{"compound": "MnCo₂ZnC", "space_group": "P4/mmm", "method": "r2SCAN", "Mn 3d orbital occupancy per atom": 5.7, "mean energy of the filled manganese 3d states measured from the Fermi level [eV]": -2.89, "Co 3d orbital occupancy per atom": 7.7, "mean energy of the filled cobalt 3d states measured from the Fermi level [eV]": -2.46, "Zn 3d orbital occupancy per atom": 10, "mean energy of the filled zinc 3d states measured from the Fermi level [eV]": -7.42}
{"compound": "CsHS₂O₇", "space_group": "P1̄", "method": "HSE06", "calculated Eg (direct) [eV]": 7.50, "calculated band gap in the presence of spin-orbit coupling [eV]": 7.50}
{"compound": "Y₂Pt₂In", "space_group": "P4/mbm", "method": "r2SCAN", "hyperbolic window width [eV]": 0.00, "interband ε2 averaged over 800–2500 nm": 37}
{"compound": "CsIn₂PuI₆", "space_group": "P1", "method": "r2SCAN+U", "Cs 5p orbital occupancy per atom": 6.0, "occupied Cs 5p band center relative to the valence band maximum [eV]": -8.51, "In 5s orbital occupancy per atom": 1.9, "occupied In 5s band center relative to the valence band maximum [eV]": -2.96, "In 5p orbital occupancy per atom": 0.9, "Pu 6d orbital occupancy per atom": 2.0}